diamond-structure Ge (Fd-3m) in which Be replaces 1.56% of the atoms (N_Be = 6.8×10²⁰ cm⁻³), periodic dopants in the neutral charge state, undoped r2SCAN lattice vectors, spin-orbit effects omitted, bottom of the conduction band taken at L | LAK on r²SCAN geometries (remark: not checked against measurements) | Fermi level below the valence band edge (undoped host with as many holes in jellium) 0.483 eV
bulk SiGe (F-43m) in which 3.12% of the silicon sites are occupied by vanadium (impurity density 7.3×10²⁰ cm⁻³), chemically ordered alloy, periodic neutral impurities, r2SCAN lattice of the undoped host, spin-orbit coupling neglected | HSE06 on r²SCAN geometries (remark: not checked against measurements) | Fermi level below the valence band edge 0.184 eV | Fermi level below the conduction band edge 1.342 eV